| formula | symmetry | case | functional | defect formation energy at mid-gap [eV] |
|---|---|---|---|---|
| NaBr·2H2O | No. 14 | F at the O position (F_{O}), 4e (0.22, 0.01, 0.72), under optimal growth conditions for forming this defect | r2SCAN+rVV10 with HSE06 band edges | 2.70 |
| La4Si2O7Se3 | I41/amd | interstitial H, in the growth that favours it most | r2SCAN with HSE06 band edges | 1.53 |